1. 3C-silicon carbide, interstitial Ca, in the lowest form on its migration path: DFT-PBEsol (remark: a rival form or path lies close; not checked against measurements) relaxation volume (charge state +2, electron reservoir at the VBM) 20.7 Å³, trace of the relaxation volume tensor for q = +2, EF at the CBM 19.4 Å³
2. zinc-blende boron nitride, substitutional O impurity at the N site, in its lowest form at each charge: DFT (r2SCAN) (remark: not checked against measurements) relaxation volume (charge state +1, electron reservoir at the VBM) 0.5 Å³, trace of the relaxation volume tensor for q = +1, EF at the CBM 1.0 Å³, strain derivative of the defect formation energy, dE_f/dε, for biaxial tension in the (001) plane, q = +1, EF at the VBM -19 meV/%, dE^f/dε under [110] uniaxial tension, charge state +1, EF = EV -10 meV/%
3. C [Fd-3m], N on C's site, in its lowest form at each charge: DD-r²SCAN relaxation volume (charge state -1, electron reservoir at the VBM) 2.4 Å³, trace of the relaxation volume tensor for q = -1, EF at the CBM 1.5 Å³, strain derivative of the defect formation energy, dE_f/dε, for biaxial tension in the (001) plane, q = -1, EF at the VBM -125 meV/%, strain derivative of the defect formation energy for uniaxial stress along [110] (tensile strain positive), charge state -1, EF at the VBM, minimum over defect orientations -180 meV/%, max ∂E_form/∂ε for [110] uniaxial stress, tension positive, maximum taken over orientations, charge state q = -1, εF = VBM 56 meV/%
4. diamond cubic Si [Fd-3m], Ti on Si's site, in its lowest form at each charge: hybrid DFT (HSE06) V_rel (q = 0) 9.3 Å³, rate of change of formation energy with (001) in-plane biaxial tensile strain at charge 0 -72 meV/%, strain derivative of the defect formation energy under uniaxial tension along [110], charge state 0 -34 meV/%
5. InGaZnO4 [P2/m], Al on Ga's site next to interstitial O, with its cations ordered, in its lowest form at each charge: hybrid DFT (HSE06) (remark: not checked against measurements) V_rel (q = 0) 6.6 Å³, rate of change of formation energy with (001) in-plane biaxial tensile strain at charge 0 -8 meV/%, strain derivative of the defect formation energy under uniaxial tension along [100], charge state 0 -26 meV/%
6. α-Al2O3 [R-3c], interstitial Cu, in the lowest form on its migration path: hybrid DFT (HSE06) (remark: not checked against measurements) relaxation volume (charge state +2, electron reservoir at the VBM) 12.0 Å³, trace of the relaxation volume tensor for q = +2, EF at the CBM 28.4 Å³
7. HfSiO4 [I41/amd], Cl on O's site next to a vacancy of O, in the lowest form on its migration path: hybrid DFT (HSE06) (remark: a rival form or path lies close; not checked against measurements) relaxation volume (charge state +3, electron reservoir at the VBM) 10.5 Å³, trace of the relaxation volume tensor for q = +3, EF at the CBM 22.4 Å³
8. zinc-blende SiGe [F-43m], P on Ge's site next to P on Si's site, an ordered alloy, in its lowest form at each charge: DFT (r2SCAN) (remark: not checked against measurements) V_rel (q = 0) -1.5 Å³, rate of change of formation energy with (001) in-plane biaxial tensile strain at charge 0 10 meV/%, strain sensitivity of the defect formation energy under [110] uniaxial tensile stress, signed minimum over orientations (q = 0) -59 meV/%, strain derivative of the defect formation energy for uniaxial stress along [110] (tensile strain positive), charge state 0, maximum over defect orientations 69 meV/%
9. wurtzite AlN [P63mc], Li on Al's site next to a vacancy of N, in its lowest form at each charge: DFT (r2SCAN) (remark: not checked against measurements) relaxation volume (charge state -1, electron reservoir at the VBM) 0.6 Å³, trace of the relaxation volume tensor for q = -1, EF at the CBM -6.1 Å³, strain derivative of the defect formation energy, dE_f/dε, for biaxial tension in the (001) plane, q = -1, EF at the VBM -142 meV/%, strain derivative of the defect formation energy for uniaxial stress along [100] (tensile strain positive), charge state -1, EF at the VBM, minimum over defect orientations -59 meV/%, max ∂E_form/∂ε for [100] uniaxial stress, tension positive, maximum taken over orientations, charge state q = -1, εF = VBM -34 meV/%
10. rock-salt titanium carbide [Fm-3m], vacancy–O complex (v_C–O_C), in the lowest form on its migration path: RPBE (remark: a rival form or path lies close; not checked against measurements) defect relaxation volume 0.6 Å³
11. cubic Y2O3 [Ia-3], F on O's site, in its lowest form at each charge: hybrid DFT (HSE06) (remark: not checked against measurements) relaxation volume (charge state -1, electron reservoir at the VBM) 6.2 Å³, trace of the relaxation volume tensor for q = -1, EF at the CBM 1.6 Å³, lower bound over defect orientations of the formation energy change per unit tensile biaxial strain in the (001) plane, charge -1, Fermi level at VBM -71 meV/%, (dE_f/dε_∥)_max over orientations, (001) biaxial strain, tension positive, q = -1, EF = E_VBM -49 meV/%, strain derivative of the defect formation energy for uniaxial stress along [110] (tensile strain positive), charge state -1, EF at the VBM, minimum over defect orientations -29 meV/%, max ∂E_form/∂ε for [110] uniaxial stress, tension positive, maximum taken over orientations, charge state q = -1, εF = VBM -15 meV/%
12. alpha-quartz silica, O self-interstitial, in its lowest form at each charge: hybrid DFT (HSE06) (remark: not checked against measurements) relaxation volume (charge state -1, electron reservoir at the VBM) 7.8 Å³, trace of the relaxation volume tensor for q = -1, EF at the CBM -9.0 Å³
13. hexagonal La2O3 [P-3m1], vacancy of O, in its lowest form at each charge: hybrid DFT (HSE06) (remark: not checked against measurements) V_rel (q = 0) 7.3 Å³, rate of change of formation energy with (001) in-plane biaxial tensile strain at charge 0 -56 meV/%, strain derivative of the defect formation energy under uniaxial tension along [100], charge state 0 -10 meV/%
14. beta-gallium oxide, substitutional Na impurity at the Ga site, in its lowest form at each charge: hybrid DFT (HSE06) (remark: not checked against measurements) relaxation volume (charge state -1, electron reservoir at the VBM) 9.5 Å³, trace of the relaxation volume tensor for q = -1, EF at the CBM 2.1 Å³
15. m-hafnium oxide, substitutional Mn impurity at the Hf site, in its lowest form at each charge: DFT (r2SCAN) (remark: not checked against measurements) relaxation volume (charge state -2, electron reservoir at the VBM) 5.0 Å³, trace of the relaxation volume tensor for q = -2, EF at the CBM 3.2 Å³
16. germanium [Fd-3m], Ti_Ge at the (111) CTB, charge 0: r²SCAN (VASP) relaxation volume Ω_rel in the bulk-like region distant from the fault 7.1 Å³
17. gallium nitride, substitutional Hg impurity at the Ga site, in its lowest form at each charge: DD-r²SCAN (remark: not checked against measurements) relaxation volume (charge state +1, electron reservoir at the VBM) 10.7 Å³, trace of the relaxation volume tensor for q = +1, EF at the CBM 16.7 Å³, strain derivative of the defect formation energy, dE_f/dε, for biaxial tension in the (001) plane, q = +1, EF at the VBM -269 meV/%, strain derivative of the defect formation energy for uniaxial stress along [100] (tensile strain positive), charge state +1, EF at the VBM, minimum over defect orientations -141 meV/%, max ∂E_form/∂ε for [100] uniaxial stress, tension positive, maximum taken over orientations, charge state q = +1, εF = VBM -66 meV/%
18. NiSi2 [Fm-3m], Cr on Ni's site: DFT (r2SCAN) (remark: not checked against measurements) defect relaxation volume -2.5 Å³, rate of change of formation energy with (001) in-plane biaxial tensile strain 16 meV/%, strain derivative of the defect formation energy under uniaxial tension along [100] 5 meV/%
19. α-titanium [P63/mmc], vanadium at a substitutional site: RPBE (remark: the same calculation in PBEsol missed its lab check) defect relaxation volume -3.9 Å³, rate of change of formation energy with (001) in-plane biaxial tensile strain 37 meV/%, strain derivative of the defect formation energy under uniaxial tension along [100] 11 meV/%
20. zinc oxide, oxygen divacancy (v_O–v_O), in its lowest form at each charge: hybrid DFT (HSE06) (remark: not checked against measurements) relaxation volume (charge state +2, electron reservoir at the VBM) 6.7 Å³, trace of the relaxation volume tensor for q = +2, EF at the CBM 11.9 Å³, strain derivative of the defect formation energy, dE_f/dε, for biaxial tension in the (001) plane, q = +2, EF at the VBM -114 meV/%, strain derivative of the defect formation energy for uniaxial stress along [100] (tensile strain positive), charge state +2, EF at the VBM, minimum over defect orientations -47 meV/%, max ∂E_form/∂ε for [100] uniaxial stress, tension positive, maximum taken over orientations, charge state q = +2, εF = VBM -12 meV/%
21. monoclinic ZrO2 [P21/c], Re on Zr's site, in its lowest form at each charge: DD-r²SCAN (remark: not checked against measurements) relaxation volume (charge state +2, electron reservoir at the VBM) -7.0 Å³, trace of the relaxation volume tensor for q = +2, EF at the CBM -6.4 Å³
22. beta-silicon nitride [P63/m], interstitial Fe, in the lowest form on its migration path: DFT (r2SCAN) (remark: not checked against measurements) relaxation volume (charge state +1, electron reservoir at the VBM) 1.8 Å³, trace of the relaxation volume tensor for q = +1, EF at the CBM 4.1 Å³
23. cobalt monosilicide [P213], substitutional Ta impurity at the Si site: DFT (r2SCAN) relaxation volume V_rel calculated with a supercell of 216 lattice sites 8.6 Å³, distance from the point-defect atom to the closest cobalt atom 2.43 Å, Bader charge of the Ta defect atom 1.32 e
24. Al3Pd2 [P-3m1], missing Al atom, site of multiplicity 2 and symmetry 3m.: DFT (r2SCAN) relaxation volume V_rel calculated with a supercell of 135 lattice sites -2.9 Å³